La₂Pd₄AuSb₃ (P4̄m2, No. 115) | r2SCAN meta-GGA | resistivity times mean free path along worst axis: 55.4 ×10⁻¹⁶ Ω m²